According to HSE06-D3(BJ), the band of the Se-H stretch of SeH bonded to Hf (one mode per cell) at the reacting site after the step O-HfCl3* + H2Se → O-HfCl2(SeH)* + HCl (earlier: HfCl4 binds at O-H and loses Cl as HCl) on SiO2(101) (α-cristobalite, 4.9 single silanols/nm²) (1.6 nm² supercell) (remark: the product may have lower forms) has an average length of the bonds undergoing the stretching vibration of 1.466 Å.